Computed values

| crystal | space group | method | magnetic moment [μB per atom] |
|---|---|---|---|
| Ni9InGe2 | #123 | DFT-r2SCAN | 0.11 |
| Sr2CuCoN2 | #47 | DFT-r2SCAN | 0.00 |
| La6Au2N | #14 | DFT-r2SCAN | 0.07 |
| CrTi4N5 | #139 | DFT-r2SCAN | 0.23 |
| V3Ni5Sb5 | #5 | DFT-r2SCAN | 0.00 |
| K5Co2O6 | #15 | r2SCAN+U | 0.00 |
| Fe4(P4O13)(PO4)(P2O7) | #2 | r2SCAN+U | 0.14 |
| Ag3(AsO4)2 | #2 | DFT-r2SCAN | 0.08 |